[r²SCAN] CaMg2AsBi [P3m1], Ge substituting for Bi, 1 in 9: a-axis lattice constant = 4.515 angstrom, unit cell dimension c = 7.441 angstrom, average bond length at the dopant site (7 nearest neighbors) = 2.863 angstrom, change in average atomic volume = -1.210 %
[r²SCAN] Hf₄Co₇Ge₆ [Im3̄m], Pt_Ge, 1 in 12: a-axis lattice constant = 7.790 angstrom, average bond length at the dopant site (5 nearest neighbors) = 2.594 angstrom, change in average atomic volume = 0.414 %
[r²SCAN] MgRuIrGe [F4̄3m], Ca_Mg, 1 in 8: a-axis lattice constant = 6.093 angstrom, average bond length at the dopant site (8 nearest neighbors) = 2.723 angstrom, change in average atomic volume = 1.806 %
[r²SCAN] Ca₄AuAg₂ [R3̄m]: a-axis lattice constant = 5.166 angstrom, unit cell dimension c = 25.29 angstrom